Calculated properties

Within HSE06 with spin–orbit coupling, ZnO/Cd0.125Zn0.875O on GaN(10−10) is found to have an electron barrier from the first layer into the second of -0.285 eV, a calculated first layer's gap of 2.47 eV and a calculated second layer's gap of 2.13 eV.

Within HSE06 with spin–orbit coupling, the AlGaAs (Al fraction 0.1875)–GaPSb (Sb fraction 0.3125) heterointerface, (001) orientation, at the in-plane lattice constant of GaAs is found to have an electron barrier from the first layer into the second of 0.196 eV, a hole barrier from the first layer into the second of -0.274 eV, a calculated first layer's gap of 1.53 eV and a calculated second layer's gap of 1.46 eV.

a tetragonal MgF$_{2}$ (110)/cubic TiPtGe (110) stack was studied in r²SCAN+rVV10 with HSE06 band edges, where its valence offset (film less substrate) equals -6.63 eV and its conduction offset (film less substrate) equals 1.49 eV.

Within r²SCAN, a (10-12)-oriented surface of Y$_{4}$GaN$_{3}$ in P6$_{3}$/mmc is found to have a work function of 2.84 eV.

tetragonal Ta$_{4}$N$_{5}$ (001) grown on cubic CoSi (100) was studied in r²SCAN+rVV10, where its work of separation equals 2.90 J/m², its shortest distance across equals 1.88 Å and its contact potential equals -1.69 eV.

Pnma TcP3(100) on Pca21 HfO2(100) was studied in r²SCAN+rVV10, where its work of separation equals 0.817 J/m², its shortest distance across equals 1.64 Å and its interface dipole equals 0.357 eV.

cubic TiW (111) [bcc (111)] grown on trigonal CaMg$_{2}$Sb$_{2}$ (0001), coincidence cell 4 was studied in r²SCAN+rVV10 (remark: this method failed a lab check: work of separation), where its work of separation equals 2.29 J/m².

tetragonal Sn (100) on orthorhombic AlInN$_{2}$ (100) [wurtzite (11-20)] was studied in r²SCAN+rVV10 with HSE06 band edges (remark: this method failed a lab check: a barrier's change between two metals on one substrate), where its electron barrier equals 0.448 eV and its hole barrier equals 2.07 eV.

Within r²SCAN, CaBe2Ge2-type GdIr$_{2}$Si$_{2}$ is found to have a bulk modulus of 191 GPa.

cubic CaSe (100) grown on orthorhombic SiSe$_{2}$ (110), coincidence cell 2 was studied in r²SCAN+rVV10, where its work of separation equals 0.266 J/m², its shortest distance across equals 3.17 Å and its interface dipole equals 0.433 eV.

Within r²SCAN+rVV10, hexagonal Zr (0001) grown on cubic BeTe (110) is found to have a shortest distance across of 2.55 Å and an interface dipole of 0.398 eV.

PtSe2 on MoO3 was studied in r²SCAN+rVV10 (remark: unreliable, as it has next to no gap), where its binding energy equals 10.9 meV/Å² and its spacing equals 3.00 Å.

cubic AlAs (100) grown on tetragonal ZnP$_{2}$ (001) was studied in r²SCAN+rVV10, where its work of separation equals 0.668 J/m², its shortest distance across equals 2.34 Å and its interface dipole equals 0.802 eV.

cubic ZrN (100) grown on cubic TaN (100) was studied in r²SCAN+rVV10, where its work of separation equals 3.36 J/m², its shortest distance across equals 2.23 Å and its contact potential equals -1.02 eV.

hexagonal CdS (11-20) grown on hexagonal K$_{3}$As (0001) was studied in r²SCAN+rVV10, where its work of separation equals 1.03 J/m², its shortest distance across equals 2.50 Å and its interface dipole equals 2.42 eV.

Within r²SCAN+rVV10 with HSE06 band edges, Fddd RuAl2(111) on Pnma Ca2Ge(100), fit 3 is found to have a valence offset (film less substrate) of 0.638 eV and a conduction offset (film less substrate) of 0.537 eV.

C2/c Lu2SiO5(20-1) on Fm-3m Mg2Si(110), fit 2 was studied in r²SCAN+rVV10, where its work of separation equals 1.26 J/m², its shortest distance across equals 1.98 Å and its interface dipole equals -0.913 eV.

the Ru/AlGaSb$_{2}$ (110) interface was studied in r²SCAN, where its interface energy equals 0.948 J/m².

hexagonal Mg (0001) grown on monoclinic Pd$_{7}$Se$_{2}$ (100) was studied in r²SCAN+rVV10, where its work of separation equals 2.76 J/m², its shortest distance across equals 2.55 Å and its contact potential equals -1.29 eV.

cubic CoCr$_{2}$O$_{4}$ (100) grown on cubic Si (100) was studied in r²SCAN+rVV10, where its work of separation equals 2.72 J/m², its shortest distance across equals 1.65 Å and its interface dipole equals 0.318 eV.

Pm-3m MgAg(100) on Pmn21 Cu2HgSiS4(110) was studied in r²SCAN+rVV10 (remark: this method failed a lab check: work of separation), where its work of separation equals 1.13 J/m².

Within r²SCAN+rVV10 with HSE06 band edges, a rhombohedral KErTe$_{2}$ (0001)/rhombohedral NaScO$_{2}$ (10-14) stack, coincidence cell 2 (remark: 4f levels left out) is found to have a valence offset (film less substrate) of 3.73 eV and a conduction offset (film less substrate) of -0.413 eV.

Within r²SCAN+rVV10 with HSE06 band edges, an orthorhombic BaGeO$_{3}$ (001)/rhombohedral Al$_{2}$O$_{3}$ (0001) stack is found to have a valence offset (film less substrate) of -0.0870 eV and a conduction offset (film less substrate) of -2.78 eV.

the InGaAs (In fraction 0.25)–Al$_{0.375}$Ga$_{0.625}$As$_{0.875}$Sb$_{0.125}$ heterointerface, (001) orientation, at the in-plane lattice constant of GaAs was studied in HSE06 with spin–orbit coupling, where its electron barrier from the first layer into the second equals 0.551 eV, its hole barrier from the first layer into the second equals 0.0335 eV, its calculated first layer's gap equals 0.950 eV and its calculated second layer's gap equals 1.53 eV.

Within r²SCAN+rVV10, F-43m AgI(111)B on P-3m1 PtS2(0001) is found to have a work of separation of 0.240 J/m², a shortest distance across of 2.54 Å and an interface dipole of 0.711 eV.

Within r²SCAN+rVV10 with HSE06 band edges, a tetragonal InGaSb$_{2}$ (100) [zincblende (110)]/tetragonal AgAlTe$_{2}$ (101) stack is found to have a valence offset (film less substrate) of 0.737 eV.

Within r²SCAN+rVV10, hexagonal Cd (0001) grown on tetragonal AgGaS$_{2}$ (103) (remark: this method failed a lab check: work of separation) is found to have a work of separation of 0.756 J/m².

cubic Pt (111) on rhombohedral KLaO$_{2}$ (0001) was studied in r²SCAN+rVV10 with HSE06 band edges (remark: this method failed a lab check: a barrier's change between two metals on one substrate), where its electron barrier equals 4.45 eV and its hole barrier equals 0.683 eV.

a CF/GeS heterobilayer was studied in HSE06 with r²SCAN's spin-orbit shift, where its calculated lower sheet's gap equals 2.38 eV and its calculated upper sheet's gap equals 4.91 eV.

a rhombohedral RbTbSe$_{2}$ (10-11)/hexagonal ZnO (10-10) stack was studied in r²SCAN+rVV10 with HSE06 band edges (remark: 4f levels left out), where its valence offset (film less substrate) equals 1.00 eV and its conduction offset (film less substrate) equals 1.02 eV.

Within r²SCAN+rVV10 with HSE06 band edges, P-4m2 AlInAs2(100) [zincblende (110)] on R-3m NaHF2(01-12) is found to have a valence offset (film less substrate) of 6.37 eV and a conduction offset (film less substrate) of -1.64 eV.

a cubic Na$_{2}$O (110)/cubic AgSbF$_{6}$ (110) stack was studied in r²SCAN+rVV10 with HSE06 band edges, where its valence offset (film less substrate) equals 1.96 eV and its conduction offset (film less substrate) equals 2.22 eV.